tetragonal V5Mg3O8 [P4_2/mmc, no. 131] | r2SCAN+U | heat of formation: -2.46 eV per atom
tetragonal Al2Ga2AuCu [P4mm, no. 99] | r2SCAN | heat of formation: -0.26 eV per atom
monoclinic V2Mg4CuO10 [C2/m, no. 12] | HSE06 | heat of formation: -2.36 eV per atom
cubic CrAs [P2_13, no. 198], ISPIN = 1 | r2SCAN | heat of formation: 0.14 eV per atom